{"formula": "PdSn3", "sg": "#64", "case": "(100) biaxial strain, ε = +3%", "xc": "mBEEF", "density of states within about 0.4 eV of the Fermi energy [states/eV per atom]": 0.378}
{"formula": "C2As2F12N2Te4", "sg": "P21/c", "case": "at 4 GPa", "xc": "rVV10", "computed Eg^dir [eV]": 1.186}
{"formula": "ordered Hg0.6Zn0.4Se", "sg": "#160", "xc": "GAM", "formation enthalpy [eV/atom]": -0.23}
{"formula": "MgAl2Te4", "sg": "Ama2", "xc": "sX-LDA", "computed Eg^dir [eV]": 1.279}